Within r2SCAN, a neutral gold interstitial in AuPd5Sr8 (space group I-4) (28-site supercell) (remark: doubtful: the cell, or its vacuum, may be too small for this result) is found to have a largest shift of a host atom of 1.581 Å.
Silver replacing copper in quadruple perovskite Cu3Fe4SrO12 (space group Im-3) (1 in every 6 substituted) was studied in PBEsol, where its density of states within about 0.4 eV of the Fermi level equals 0.505 states/eV per atom, its spin polarisation near the Fermi level equals -19.64 %, its net spin moment of the cell equals 20.11 μB and its largest spin moment on one atom equals 2.208 μB.